{"formula": "dissociation of adsorbed NH2 into NH* and H* on Al-terminated RuAl(100)", "xc": "rev-vdW-DF2", "remark": "this method missed its lab check", "forward activation barrier from the adsorbed reactant [eV]": 1.50}